Simulation summary

formula  space group  case  method  remark  result  measured
SrCaCd4Sb4  C2/m, No. 12  -  PBEsol  -  energy of formation -0.48 eV/atom  -
WRuN2  P63/mmc, No. 194  -  LDA  -  density of states within about 0.2 eV of the Fermi level 0.733 states/eV per atom  -
ZrNbN2  P4/mmm, No. 123  -  PW91  -  density of states within about 0.2 eV of the Fermi level 0.458 states/eV per atom  -
CoMnAs2  Pmn21  -  MACE-MPA-0 (machine-learned potential)  -  volume 14.3 Å³/atom  -
PdFePt2Ni4  Pmmm, No. 47  -  r2SCAN  doubtful  volume 12.6 Å³/atom  -
CaZnF4  I41/amd, No. 141  -  HSE06@PBE  -  calculated smallest direct gap 6.667 eV  -
Mg2AsTe2  P63/mmc  -  PBE+D3(BJ)  -  calculated band gap 0.00 eV  -
TiSTe  R3m, No. 160  P = 2 GPa  vdW-DF-cx  -  calculated band gap 0.00 eV  -
Cu2GaAlO4  P-3m1, No. 164  (10-10) in-plane biaxial strain of +2.4%  PBEsol  -  lattice constant c 11.62 Å; density 5.566 g/cm³; mean distance to the nearest neighbour 1.901 Å; shortest distance from Ga to its first shell of neighbours 1.969 Å; longest distance from Ga to its first shell of neighbours 2.004 Å; strain normal to the (10-10) plane -1.559 %  -
HfZrO4  P-4m2, No. 115  (001) in-plane biaxial strain of -1.2%  HSE06  -  calculated smallest direct gap 6.070 eV  -
TaSi2C3  Imm2, No. 44  (001) in-plane biaxial strain of +3%  optB88-vdW  -  density of states within about 0.2 eV of the Fermi level 0.220 states/eV per atom  -
Sb2Se2Te  R-3m, No. 166  (0001) in-plane biaxial strain of +3%, no out-of-plane cell relaxation  PBE+D3  -  lowest optical phonon at the zone centre (negative if imaginary) 45.12 cm⁻¹  -
YInGa2O6  R3, No. 146  -  PBEsol  -  energy of formation -2.23 eV/atom  -
Sc5GaN6  P2/m, No. 10  -  optB88-vdW  -  calculated smallest direct gap 0.344 eV  -
BaAu2Se2  I4/mmm  -  WC  -  shear modulus (Hill average) 18.49 GPa; Young's modulus (Hill average) 50.85 GPa; elastic constant C11 99.22 GPa; elastic constant C12 45.30 GPa; elastic constant C13 56.26 GPa; elastic constant C33 95.72 GPa  -
Pt2SSe3  Cm, No. 8  (100) in-plane biaxial strain of +1.6%, no out-of-plane cell relaxation  LDA  doubtful  density of states within about 0.2 eV of the Fermi level 0.212 states/eV per atom  -
SnHfO4  P21/c, No. 14  -  r2SCAN  -  calculated smallest direct gap 3.003 eV  -
Al3NP2  P3m1, No. 156  with the lattice vectors of Ga3NP2  r2SCAN  -  lowest optical phonon at the zone centre (negative if imaginary) 102.1 cm⁻¹  -
W2GeSi3  Pm, No. 6  uniaxially strained by +3% along [001], zero transverse strain  r2SCAN  -  mean distance to the nearest neighbour 2.611 Å; shortest distance from Si to its first shell of neighbours 2.572 Å; longest distance from Si to its first shell of neighbours 2.788 Å  -
cubic CsPbCl3  Pm-3m, No. 221  -  PET-OMat-S (machine-learned potential)  -  bulk modulus 22 GPa  bulk modulus = 20.5 GPa (cubic perovskite, single crystal, 323 K, adiabatic, Hill average from single-crystal elastic constants, ultrasonic pulse)
Fe2Co3Cu3  P-4m2, No. 115  -  SevenNet-0 (machine-learned potential)  -  volume 11.4 Å³/atom  -
In2GaP3  Imm2, No. 44  [010], [001] shear strain component = +4.5%  MACE-MPA-0 (machine-learned potential)  -  energy relative to the unstrained cell 6.862 meV/atom; shear stress 1.976 GPa  -
Ga2AlAs3  Imm2  +0.8% biaxial strain in the (001) plane  GFN1-xTB (tight binding)  without LO-TO splitting  top optical phonon 319 cm-1  -
In4TeSe2S  R3m  -  PBE+D3(BJ)  -  volume 29.9 Å³/atom  -